Simulation summary

| Compound | Space group | Functional | Result |
|---|---|---|---|
| monoclinic Ag3MnPd3O8 | C2/m, #12 | hybrid DFT (HSE06) | theoretical smallest direct gap 1.66 eV |
| monoclinic Ag5Fe2F12 | C2/m, #12 | hybrid DFT (HSE06) | theoretical smallest direct gap 1.99 eV |
| triclinic C2H12Cl2N8O10Sr | P-1, #2 | r2SCAN+rVV10 | theoretical smallest direct gap 5.24 eV |
| tetragonal Ca4Sb2S | I4/mmm, #139 | hybrid DFT (HSE06) | theoretical smallest direct gap 1.77 eV; theoretical band gap with SOC 1.30 eV; theoretical spin-orbit-corrected direct band-gap energy 1.62 eV |
| orthorhombic C2H10BGa | P212121, #19 | hybrid DFT (HSE06) | theoretical smallest direct gap 6.65 eV; theoretical band gap with SOC 6.62 eV |
| monoclinic C15H20N2O2 | C2, #5 | hybrid DFT (HSE06) | theoretical smallest direct gap 4.15 eV; theoretical band gap with SOC 4.13 eV |
| cubic Fr2KYbCl6 | Fm-3m, #225 | hybrid DFT (HSE06) | theoretical smallest direct gap 3.90 eV |
| TlGaPaCl6 | P-31c | hybrid DFT (HSE06) | theoretical smallest direct gap 3.39 eV |
| trigonal Mg2SnCl6 | P-31m, #162 | hybrid DFT (HSE06) | theoretical smallest direct gap 4.47 eV; theoretical band gap with SOC 4.22 eV; theoretical spin-orbit-corrected direct band-gap energy 4.24 eV |
| orthorhombic RbSr2US5 | Immm, #71 | hybrid DFT (HSE06) | theoretical smallest direct gap 2.09 eV |
| monoclinic K3Na2RhF9 | C2/m, #12 | hybrid DFT (HSE06) | theoretical smallest direct gap 1.69 eV |
| Zn3I2Cl4 | P-4m2 | hybrid DFT (HSE06) | theoretical smallest direct gap 2.98 eV; theoretical band gap with SOC 2.62 eV; theoretical spin-orbit-corrected direct band-gap energy 2.62 eV |
| Ba5Sn2As6 | Pbam | hybrid DFT (HSE06) | theoretical smallest direct gap 0.53 eV; theoretical band gap with SOC 0.47 eV; theoretical spin-orbit-corrected direct band-gap energy 0.47 eV |
| monoclinic Mg3Si2As4 | C2/c, #15 | hybrid DFT (HSE06) | theoretical smallest direct gap 1.38 eV; theoretical band gap with SOC 1.17 eV |
| KNi4(PO4)3 | Pnnm | hybrid DFT (HSE06) | theoretical smallest direct gap 4.77 eV |
| trigonal K3LiCu2F9 | P-3m1, #164 | hybrid DFT (HSE06) | theoretical smallest direct gap 1.11 eV |
| orthorhombic Li3Cu3Ta2S8 | I222, #23 | DFT (r2SCAN) | theoretical smallest direct gap 2.37 eV; theoretical band gap with SOC 2.31 eV |
| tetragonal Na2CuPS4 | I-4, #82 | hybrid DFT (HSE06) | theoretical smallest direct gap 3.46 eV; theoretical band gap with SOC 3.37 eV |
| orthorhombic CsKPtS2 | Imm2, #44 | hybrid DFT (HSE06) | theoretical smallest direct gap 2.96 eV; theoretical band gap with SOC 2.37 eV; theoretical spin-orbit-corrected direct band-gap energy 2.93 eV |
| tetragonal CuAuF4 | I4/mcm, #140 | hybrid DFT (HSE06) | theoretical smallest direct gap 0.19 eV |
| trigonal SrCaCu2Sb2 | P-3m1, #164 | hybrid DFT (HSE06) | theoretical smallest direct gap 1.05 eV; theoretical band gap with SOC 0.14 eV; theoretical spin-orbit-corrected direct band-gap energy 0.87 eV |
| Ba7Sc6Al2O19 | P63/mmc | DFT (r2SCAN) | theoretical smallest direct gap 2.85 eV |
| triclinic C24H12Br2F8N6O2 | P-1, #2 | hybrid DFT (HSE06) | theoretical smallest direct gap 2.99 eV; theoretical band gap with SOC 2.99 eV |
| trigonal Ba3UHf2O9 | P-3m1, #164 | hybrid DFT (HSE06) | theoretical smallest direct gap 2.15 eV |